Computed values

RuCuAl (Imma) / PET-OMat-S (machine-learned potential) / formation energy: 0.00 eV per atom
TaZrC2 (R-3m) / r2SCAN meta-GGA / density of states within about 0.2 eV of the Fermi level: 0.269 states/eV per atom / mean Fermi velocity: 7.691 10⁵ m/s
ZrHf3O8 (P2/m), on the lattice of ZrTi3O8 / DFT-LDA / mean distance to the nearest neighbour: 2.003 Å / mean distance from the Hf site to its 6 nearest neighbours: 2.003 Å
ordered GaAs0.25Sb0.75 (P-43m) / DFT (PBE) (remark: doubtful) / density of states within about 0.2 eV of the Fermi level: 0.025 states/eV per atom